DFT results

Within DFT-r2SCAN, the C_i-H_i defect pair in cobalt (Co) (Fm$\bar{3}$m, no. 225) (supercell of 108 sites, d(C–H) = 4.98 Å, no host neighbors in common, CN(C–Co) = 6, CN(H–Co) = 6) is found to have a local magnetic moment on C of 0.15 μ_B and a local magnetic moment on H of 0.02 μ_B.